First-principles data

r2SCAN predicts that Ta2Ni3Be (P6_3/mmc) (remark: the crystal is unstable) has an energy liberated by reaction with solid Al of 2.19 eV per Al atom.
r2SCAN predicts that DyB2C (P4_2/mbc) has an energy liberated by reaction with solid Al of 0.36 eV per Al atom and a relative mass increase Δm/m0 for the first Al uptake step of 18.3 %.
r2SCAN predicts that ZrH3 (Pm-3n) (remark: the crystal is unstable) has an energy liberated by reaction with solid Al of 1.14 eV per Al atom.
r2SCAN gives WNiP (P-62m) (remark: the crystal is unstable) an energy liberated by reaction with solid Al of 1.87 eV per Al atom.